ordered Mg0.5Cd0.5Sc (space group P4/mmm) by hybrid DFT (HSE06) -> volume 22 Å³/atom
potassium magnesium hafnium telluride (K2MgHfTe4) (space group I-42m) by SCAN -> calculated smallest direct gap 2.152 eV
niobium gallium carbide (Nb2GaC) (space group R3m) by DFT (PBEsol) -> volume 14 Å³/atom
hafnium tantalum tungsten nitride (Hf2TaW2N5) (space group P3m1) by hybrid DFT (HSE06) -> calculated band gap 0.0 eV
Mg-Y-Zn compound Mg2YZn4 (space group I4/mmm) by DFT (PBEsol) -> lowest optical phonon at the zone centre (negative if imaginary) 49.44 cm⁻¹
W-Nb compound W2Nb (space group Cmcm), (100) biaxial strain, ε = +2.4% by PET-OMAD-S (machine-learned potential) -> lowest optical phonon at the zone centre (negative if imaginary) 117.7 cm⁻¹
LaZrGe (space group Fmmm) by DFT (PBEsol) -> density of states within about 0.4 eV of the Fermi level 1.205 states/eV per atom
nickel vanadium phosphide (NiVP2) (space group P63/mmc) by DFT (PBEsol) -> lowest optical phonon at the zone centre (negative if imaginary) 132.0 cm⁻¹, resistivity from phonons at 300 K (in the basal plane) 30.57 μΩ cm, resistivity from phonons at 300 K (along c) 17.17 μΩ cm, electron-phonon coupling constant λ 0.393, electrons' mean free path at 300 K 5.809 nm
silver mercury gallium telluride (AgHg2GaTe4) (space group I-42m) by HSEsol -> volume 32 Å³/atom
Cr-Pd-Au compound CrPd4Au (space group Pmmm) by hybrid DFT (HSE06) -> density of states within about 0.4 eV of the Fermi level 0.601 states/eV per atom, spin polarisation near the Fermi level 27.01 %, largest spin moment on one atom 3.727 μB
Lu2ZnTiO6 (space group R-3), on the lattice of La2ZnTiO6 by B1WC -> calculated smallest direct gap 4.705 eV
CaFeCoP2 (space group I-4m2) by rMS-RPBEl (remark: doubtful: it relaxed to a cell whose proportions differ from the given one's by over 8%) -> formation energy -0.8 eV/atom